Computed values

L10 NiFe in P4/mmm, (110) surface, 5.3 Å film by PET-OMat-S (machine-learned potential) -> specific surface energy 2.49 J/m2
HfIrSi$_2$(1 0 0) slab in No. 31, 12.1 Å film by PBEsol (remark: doubtful: it includes the strain energy of another functional's geometry) -> specific surface energy 1.71 J/m2
TiCo2Al in P4/mmm, (110) surface, 4.1 Å film by PBEsol -> specific surface energy 2.10 J/m2
orthorhombic platinum silicide(1 0 0) slab in No. 62, 11.2 Å film by PET-OMat-S (machine-learned potential) -> specific surface energy 1.31 J/m2
SnS in Pnma, (010) surface, 8.0 Å film by PBE (remark: doubtful: it includes the strain energy of another functional's geometry) -> specific surface energy 0.37 J/m2
ThGaSi in I-4m2, (100) surface, 4.2 Å film by r2SCAN -> specific surface energy 1.26 J/m2
VNiP(1 1 0) slab in No. 216, 7.6 Å film by PET-OMat-S (machine-learned potential) -> specific surface energy 1.20 J/m2
strontium disilicide(1 1 0) slab in No. 141, 6.1 Å film by LDA -> specific surface energy 0.86 J/m2
CoPtSi4 in R-3m, (11-20) surface, 7.8 Å film by r²SCAN+rVV10 -> specific surface energy 1.74 J/m2
Al$_2$AsBi(11$\bar{2}$0) slab in No. 156, 12.8 Å film by PBE -> specific surface energy 0.31 J/m2
AlFe in Pm-3m, (110) surface, 6.0 Å film by LDA (remark: doubtful: it includes the strain energy of another functional's geometry) -> specific surface energy 2.62 J/m2
B20 nickel monosilicide(0 0 1) slab, 8.9 Å film by r2SCAN (remark: doubtful: it includes the strain energy of another functional's geometry) -> specific surface energy 0.92 J/m2